Computed values

Within transition-state theory on r²SCAN+rVV10 (no better than guessing on published processes), the initial uptake of HfCl4 after the inhibitor (dimethylamino)trimethylsilane (100 Pa; a full layer wherever it stays) on Si0.5Ge0.5(100)-(2×1), with one H on each dimer atom versus amorphous SiO2 with 4.1 OH per nm² (precursor partial pressure 10 Pa) (remark: this method missed its lab check on sticking probabilities; first steps on ideal surfaces, not a film's selectivity; one patch of a glass that a learned potential made; the limits are for a further step that takes 1 s or no time; the slab has a lower form; this approach missed its lab check on selectivity; uptake on SiO2 may be too high) is found to have a lower limit of log10 of the uptake rate on H-terminated SiGe over that on SiO2 (150 °C) of -1.9, a lower limit of log10 of the uptake rate on H-terminated SiGe over that on SiO2 (250 °C) of -1.1, a upper limit of log10 of the uptake rate on H-terminated SiGe over that on SiO2 (150 °C) of 0.7 and a upper limit of log10 of the uptake rate on H-terminated SiGe over that on SiO2 (250 °C) of 0.7.